DFT results

Within HSE06 on r²SCAN geometries, a Zn atom (bonded to 5 O; 4.00 Å from the defect) at interstitial H (charge -1; as H on metal; nearest metals In at 2.0 Å, In at 2.0 Å, Zn at 2.4 Å, Zn at 2.9 Å and In at 3.1 Å) in amorphous InGaZnO4 of low density (5.53 g/cm³) (remark: such values missed their lab check; a learned potential made the glass; usually not the lowest form at this charge) is found to have a quadrupole coupling C_Q of ⁶⁷Zn of -17.0 MHz.